{"formula": "ScIn3Ga2N6", "sg": "P3m1", "xc": "DFT-HSE06", "volume [Å³/atom]": 13.9}
{"formula": "ScGaAlN3", "sg": "P3m1", "case": "+0.5% uniaxial strain along [1-100]", "xc": "DFT-r2SCAN", "mean transverse strain [%]": -0.111}
{"formula": "Zn2HfSnO6", "sg": "P21/c", "xc": "MACE-MPA-0 (machine-learned potential)", "remark": "doubtful: the cell and its end members may not have kept one structure", "energy of mixing from ZnHfO3 and ZnSnO3 in the Pnma structure [meV/atom]": 1.970}
{"formula": "CaRu2GeAs", "sg": "I4mm", "xc": "HISS", "remark": "without LO-TO splitting", "highest zone-center phonon frequency [cm-1]": 301}
{"formula": "tantalum arsenide", "sg": "I41md", "case": "+1.5% shear strain between [001] and [110]", "xc": "DFT-HSE06", "theoretical band gap [eV]": 0.00}
{"formula": "B2CS", "sg": "I-42d", "xc": "DFT (LDA)", "volume [Å³/atom]": 8.5}
{"formula": "AgAuIn2", "sg": "P4/mmm", "case": "at 10 GPa", "xc": "WC", "density of states within about 0.2 eV of the Fermi level [states/eV per atom]": 0.269}
{"formula": "TeSe7O18", "sg": "R3", "xc": "r2SCAN+D3(BJ)", "formation energy [eV/atom]": -0.66}
{"formula": "InGaSc4N6", "sg": "Cm", "xc": "PET-OMat-S (machine-learned potential)", "bulk modulus [GPa]": 137}
{"formula": "K3AlP2", "sg": "Ibam", "case": "+2.4% biaxial strain in the (001) plane", "xc": "DFT-PBEsol", "energy relative to the unstrained cell [meV/atom]": 4.484, "mean in-plane stress, positive in tension [GPa]": 1.012}
{"formula": "ScGaAl2N4", "sg": "Pm", "case": "at 4 GPa", "xc": "PET-MAD-S 1.6 (machine-learned potential)", "volume [Å³/atom]": 11.3}
{"formula": "MgCo2In", "sg": "Fm-3m", "xc": "DFT-PBEsol", "bulk modulus [GPa]": 135}
{"formula": "Sn8PbSi", "sg": "I-4", "xc": "DFT-r2SCAN", "remark": "without LO-TO splitting", "highest zone-center phonon frequency [cm-1]": 312}
{"formula": "InGaB2N4", "sg": "I-42m", "case": "+0.8% biaxial strain in the (110) plane", "xc": "PET-OMat-S (machine-learned potential)", "mean lattice thermal conductivity at 300 K [W/(m K)]": 20.73, "mean lattice thermal conductivity at 300 K with a single isotope of each element [W/(m K)]": 20.96}
{"formula": "Ba2NF", "sg": "R-3m", "case": "+1.6% biaxial strain in the (0001) plane", "xc": "DFT-r2SCAN", "lattice constant a [Å]": 4.058, "lattice constant c [Å]": 19.61, "density [g/cm³]": 5.481, "mean distance to the nearest neighbour [Å]": 2.817, "shortest distance from N to its first shell of neighbours [Å]": 2.775, "longest distance from N to its first shell of neighbours [Å]": 2.775}
{"formula": "β-tin telluride", "case": "+2% biaxial strain in the (111) plane", "xc": "PBEsol+SOC", "lowest optical phonon at the zone centre (negative if imaginary) [cm⁻¹]": -31.74}